First-principles data

| Compound | Symmetry | Case | Functional | Result |
|---|---|---|---|---|
| ZnHfO3 | R-3 | - | DFT-r2SCAN | net magnetic moment μ 0.00 μB per atom |
| perovskite RbMnF3 | Pm-3m | start: HSE06 | spin-polarised G0W0@HSE06 (with PBE+U's spin-orbit coupling added) | E_g (HSE06+G0W0+SOC) 7.83 eV; energy separation between spin-up and spin-down conduction band minima from one-shot GW on HSE06 with spin-orbit interaction 0.00 eV; onset of unoccupied d states measured from E_C (G0W0+SOC, HSE06 starting point) 2.60 eV |